At the DFT (r2SCAN) level, Cu2InAlSe4 [I-42m] shows a lattice constant a of 5.695 Å and a lattice constant c of 11.34 Å. At the vdW-DF3-opt1 level, W3As5Br [C2/m] (short dopant–dopant distance) shows a density of states within about 0.4 eV of the Fermi level of 0.449 states/eV per atom. According to hybrid DFT (HSE06), the Sc2Rh4Pt2B(101) surface [I4/mmm] (slab thickness = 4.6 Å) has a density of states within about 0.2 eV of the Fermi level of 0.694 states/eV per atom. At the hybrid DFT (HSE06) level, Y3Pt8Cu [P1] shows a density of states within about 0.4 eV of the Fermi level of 0.431 states/eV per atom.